[r²SCAN] In-Zn-O in the amorphous phase (In:Zn at. ratio 1:5), Zn atom (bonded to 4 O at 1.94 to 2.04 Å) (the higher in coupling of 2 such), non-defective cell, melt-quench realization 3 (remark: such values missed their lab check; a learned potential made the glass): quadrupole coupling C_Q of ⁶⁷Zn = 23.7 MHz, field-gradient asymmetry η = 0.04
[r²SCAN] Ga-Zn-O in the amorphous phase (Ga:Zn at. ratio 1:5), Zn atom (bonded to 4 O; to 3 O without the defect; 3.90 Å from the defect) at interstitial H (charge -1; as H on metal; nearest metals Zn at 1.6 Å, Zn at 1.7 Å, Zn at 3.1 Å, Zn at 3.5 Å and Ga at 3.5 Å) (remark: such values missed their lab check; a learned potential made the glass; usually not the lowest form at this charge; includes a lasting rearrangement of the glass): quadrupole coupling C_Q of ⁶⁷Zn = 18.4 MHz, field-gradient asymmetry η = 0.81
[r²SCAN] Ga-Zn-O in the amorphous phase (Ga:Zn at. ratio 1:2), Zn atom (bonded to 4 O; 2.74 Å from the defect) at interstitial H (charge -1; as H on metal; nearest metals Zn at 1.7 Å, Zn at 1.7 Å, Zn at 2.6 Å, Ga at 2.7 Å and Zn at 2.7 Å) (remark: such values missed their lab check; a learned potential made the glass; usually not the lowest form at this charge): quadrupole coupling C_Q of ⁶⁷Zn = 19.1 MHz, field-gradient asymmetry η = 0.44
[HSE06 on r²SCAN geometries] a-InGaZnO (In:Ga:Zn = 1:1:2), Zn atom (bonded to 4 O at 1.94 to 2.14 Å) (the lower in coupling of 2 such), non-defective cell, melt-quench realization 7 (remark: such values missed their lab check; a learned potential made the glass): quadrupole coupling C_Q of ⁶⁷Zn = -23.2 MHz
[HSE06 on r²SCAN geometries] a-InGaZnO4 (cooling rate 3 K/ps), Zn atom (neighbours O at 1.91, 1.96 and 2.11 Å; H at 1.56 Å; nearest metal Ga at 2.88 Å; 1.56 Å from the defect) at an O vacancy holding one H (charge -1; as H on metal; the missing O was bonded to 1 In, 1 Ga and 1 Zn; nearest metals Ga at 1.6 Å, In at 1.9 Å, Zn at 1.9 Å, Ga at 3.2 Å and In at 3.5 Å) (remark: such values missed their lab check; a learned potential made the glass; metals trap two of the electrons, and in HSE06 such forms are almost never as stable as charge +1; includes a lasting rearrangement of the glass; the sign means little, as η is near 1): quadrupole coupling C_Q of ⁶⁷Zn = -31.8 MHz, field-gradient asymmetry η = 0.94
[LAK on r²SCAN geometries] a-InGaZnO (In:Ga:Zn = 2:1:3), Zn atom (bonded to 4 O; 3.47 Å from the defect) at an O vacancy holding two H (charge 0; as two H on metals; the missing O was bonded to 3 In and 1 Zn; nearest metals In at 2.0 Å, Zn at 2.3 Å, In at 2.5 Å, In at 2.5 Å and Zn at 2.6 Å) (remark: such values missed their lab check; a learned potential made the glass): quadrupole coupling C_Q of ⁶⁷Zn = 26.1 MHz
[HSE06 on r²SCAN geometries] a-InGaZnO (In:Ga:Zn = 1:1:4), Zn atom (bonded to 4 O at 1.96 to 2.10 Å), non-defective cell, melt-quench realization 5 (remark: such values missed their lab check; a learned potential made the glass): quadrupole coupling C_Q of ⁶⁷Zn = 23.5 MHz
[r²SCAN] In-Zn-O in the amorphous phase (In:Zn at. ratio 1:1), Zn atom (neighbours O at 1.95, 1.95 and 2.08 Å; H at 1.61 Å; nearest metal Zn at 2.72 Å; 1.61 Å from the defect) at interstitial H (charge -1; as H on metal; nearest metals Zn at 1.6 Å, Zn at 1.6 Å, In at 2.9 Å, In at 2.9 Å and In at 3.2 Å) (remark: such values missed their lab check; a learned potential made the glass; usually not the lowest form at this charge; includes a lasting rearrangement of the glass; the sign means little, as η is near 1): quadrupole coupling C_Q of ⁶⁷Zn = 21.9 MHz, field-gradient asymmetry η = 0.93
[r²SCAN] a-InGaZnO (In:Ga:Zn = 5:1:6), Zn atom (bonded to 4 O at 1.91 to 1.97 Å), non-defective cell, melt-quench realization 5 (remark: such values missed their lab check; a learned potential made the glass): quadrupole coupling C_Q of ⁶⁷Zn = 13.1 MHz, field-gradient asymmetry η = 0.65
[LAK on r²SCAN geometries] amorphous In-Zn oxide (In:Zn = 1:3), Zn atom (bonded to 4 O; 3.53 Å from the defect) at an O vacancy (charge +2; the missing O was bonded to 1 In and 3 Zn; nearest metals Zn at 2.1 Å, Zn at 2.1 Å, In at 2.5 Å, Zn at 2.8 Å and In at 3.3 Å) (remark: such values missed their lab check; a learned potential made the glass): quadrupole coupling C_Q of ⁶⁷Zn = -15.4 MHz
[LAK on r²SCAN geometries] a-InGaZnO (In:Ga:Zn = 3:1:1), Zn atom (bonded to 4 O; 3.88 Å from the defect) at an O vacancy (charge 0; the missing O was bonded to 2 In and 1 Ga; nearest metals In at 1.6 Å, Ga at 1.7 Å, In at 2.2 Å, In at 3.1 Å and Zn at 3.5 Å) (remark: such values missed their lab check; a learned potential made the glass): quadrupole coupling C_Q of ⁶⁷Zn = 22.3 MHz
[HSE06 on r²SCAN geometries] Ga-Zn-O in the amorphous phase (Ga:Zn at. ratio 1:1), Zn atom (bonded to 4 O; 3.34 Å from the defect) at interstitial H (charge -1; as H on metal; nearest metals Ga at 1.5 Å, Zn at 2.8 Å, Zn at 2.9 Å, Ga at 3.1 Å and Ga at 3.2 Å) (remark: such values missed their lab check; a learned potential made the glass; usually not the lowest form at this charge): quadrupole coupling C_Q of ⁶⁷Zn = -25.1 MHz
[LAK on r²SCAN geometries] a-InGaZnO (In:Ga:Zn = 5:1:3), Zn atom (bonded to 4 O; to 5 O without the defect; 2.60 Å from the defect) at interstitial H (charge +1; as a hydroxyl; nearest metals In at 2.5 Å, In at 2.6 Å, Zn at 2.6 Å, In at 2.7 Å and Zn at 2.7 Å) (remark: such values missed their lab check; a learned potential made the glass): quadrupole coupling C_Q of ⁶⁷Zn = 12.8 MHz
[LAK on r²SCAN geometries] amorphous In-Zn oxide (In:Zn = 1:2), Zn atom (bonded to 4 O; 3.22 Å from the defect) at interstitial H (charge -1; as H on metal; nearest metals Zn at 1.7 Å, In at 2.0 Å, Zn at 2.7 Å, In at 2.8 Å and Zn at 2.9 Å) (remark: such values missed their lab check; a learned potential made the glass; usually not the lowest form at this charge; includes a lasting rearrangement of the glass): quadrupole coupling C_Q of ⁶⁷Zn = 20.7 MHz
[LAK on r²SCAN geometries] a-InGaZnO (In:Ga:Zn = 3:2:1), Zn atom (bonded to 4 O and 1 H; to 4 O without the defect; 1.96 Å from the defect) at an O vacancy holding one H (charge +1; as H on metal; the missing O was bonded to 2 In, 1 Ga and 1 Zn; nearest metals Ga at 1.9 Å, Zn at 2.1 Å, In at 2.3 Å, In at 2.7 Å and In at 3.2 Å) (remark: such values missed their lab check; a learned potential made the glass): quadrupole coupling C_Q of ⁶⁷Zn = 21.1 MHz
[HSE06 on r²SCAN geometries] Ga-Zn-O in the amorphous phase (Ga:Zn at. ratio 2:1), Zn atom (bonded to 4 O; 3.52 Å from the defect) at an O vacancy (charge +2; the missing O was bonded to 2 Ga and 1 Zn; nearest metals Zn at 2.2 Å, Ga at 2.7 Å, Ga at 3.3 Å, Ga at 3.5 Å and Zn at 3.5 Å) (remark: such values missed their lab check; a learned potential made the glass): quadrupole coupling C_Q of ⁶⁷Zn = -11.0 MHz
[r²SCAN] Ga-Zn-O in the amorphous phase (Ga:Zn at. ratio 5:1), Zn atom (bonded to 4 O; 3.40 Å from the defect) at an O vacancy (charge +2; the missing O was bonded to 3 Ga; nearest metals Ga at 2.2 Å, Ga at 2.3 Å, Ga at 2.4 Å, Ga at 2.9 Å and Ga at 3.3 Å) (remark: such values missed their lab check; a learned potential made the glass): quadrupole coupling C_Q of ⁶⁷Zn = -10.8 MHz, field-gradient asymmetry η = 0.52
[r²SCAN] a-InGaZnO (In:Ga:Zn = 1:2:1), Zn atom (with a share of the trapped electrons; neighbours O at 1.97, 2.11 and 2.15 Å; nearest metal Ga at 2.58 Å; 1.71 Å from the defect) at an O vacancy holding one H (charge -1; as H on metal; the missing O was bonded to 1 In, 1 Ga and 1 Zn; nearest metals Ga at 1.6 Å, Zn at 1.7 Å, In at 2.5 Å, Zn at 3.2 Å and Ga at 3.2 Å) (remark: such values missed their lab check; a learned potential made the glass; metals trap two of the electrons, and in HSE06 such forms are almost never as stable as charge +1): quadrupole coupling C_Q of ⁶⁷Zn = 17.4 MHz, field-gradient asymmetry η = 0.47
[r²SCAN] a-InGaZnO (In:Ga:Zn = 1:3:6), Zn atom (bonded to 4 O; 3.93 Å from the defect) at interstitial H (charge -1; as a hydroxyl; nearest metals Zn at 2.6 Å, Zn at 2.7 Å, Zn at 2.9 Å, Ga at 3.0 Å and In at 3.2 Å) (remark: such values missed their lab check; a learned potential made the glass; it may ionize in a larger cell; metals trap two of the electrons, and in HSE06 such forms are almost never as stable as charge +1): quadrupole coupling C_Q of ⁶⁷Zn = 29.3 MHz, field-gradient asymmetry η = 0.19